tetragonal CaZn₃Ge (P4mm)
functional: HSE
volume: 19.2 Å³/atom

trigonal Au₂AgSn₂ (P-3m1)
functional: r2SCAN+D3(BJ)
volume: 22.0 Å³/atom

orthorhombic ordered Rb₀.₅Na₀.₅Mg₀.₂₅Zn₀.₇₅As (Fmm2)
functional: r²SCAN
volume: 25.2 Å³/atom

trigonal RbGaGeBr₆ (P312)
functional: LAK
volume: 35.3 Å³/atom